We ran r2SCAN meta-GGA on interstitial H in α-Ga2O3 in R-3c and found that its shortest H–O separation, defect charge +1 is 1.01 Å.
We ran r2SCAN meta-GGA on H_i in O6 Pb2 Ti1 Zr1 in R3m and found that its shortest H–O separation, defect charge +1 is 0.98 Å and its shortest H–Zr separation, defect charge -1 is 2.00 Å.
When H_i in Hf1 O4 Zr1 in Cmmm is calculated with DD-RSH-CAM, the shortest H–O separation, defect charge +1 is 0.96 Å and the shortest H–Hf separation, defect charge -1 is 1.93 Å.